Calculated properties

Ba$_{4}$TiRu$_{3}$O$_{12}$ (barium titanium ruthenium oxide) (space group R$\bar{3}$m, no. 166), at 2.5 GPa
functional: AM05
density of states within about 0.4 eV of the Fermi level: 0.474 states/eV per atom
spin polarisation near the Fermi level: -11.35 %
largest spin moment on one atom: 0.665 μB

Mn3Al5 (space group Cmmm)
functional: GGA-PBEsol
density of states within about 0.4 eV of the Fermi level: 0.549 states/eV per atom
largest spin moment on one atom: 2.378 μB